First-principles data

PBE gives trigonal Pd3CoSe2Te2 (P3m1) a ΔH_f of -0.2 eV atom⁻¹.
PBE predicts that monoclinic ordered Cd0.5Hg0.5S0.5Te0.25Se0.25 (Pm) (SL with (m, n) = (1, 1)) has a ρ_calc of 6.237 g cm⁻³, an average nearest-neighbor distance of 2.641 Å, an a-axis length of 7.588 Å, a cell length b of 4.382 Å, a lattice constant c of 7.612 Å and an interaxial angle β in the conventional cell of 109.4 deg.
PBE+D3(BJ) predicts that a freestanding sheet of Sb2Se3 (antimony triselenide) (double layer, interlayer rotation 180°, Se over a subsurface Se site) has a computed band gap of 0.3 eV.
PBEsol predicts that orthorhombic ordered Ta0.5Nb0.5O2F (Pmma) (SL with (m, n) = (2, 2)) has a ρ_calc of 5.159 g cm⁻³, an average nearest-neighbor distance of 1.953 Å, an a-axis length of 5.454 Å, a cell length b of 4.068 Å, a lattice constant c of 10.91 Å and a mean interatomic distance between tantalum and its 6 nearest neighbouring atoms of 1.966 Å.